HSE run on trigonal Ta2W4C3N3 (P3m1, #156) finished: elastic constant C33 = 918.0 GPa, elastic constant C44 = 241.8 GPa, Poisson's ratio (Hill average) = 0.225, longitudinal speed of sound in a polycrystal = 6.926 km/s, transverse speed of sound in a polycrystal = 4.124 km/s, elastic Debye temperature = 621.8 K
GGA-PBEsol run on rhombohedral Ca4NiS6 (R-3c, #167) finished: elastic constant C33 = 96.85 GPa, elastic constant C44 = 21.66 GPa, Poisson's ratio (Hill average) = 0.296, longitudinal speed of sound in a polycrystal = 5.240 km/s, transverse speed of sound in a polycrystal = 2.819 km/s, elastic Debye temperature = 344.1 K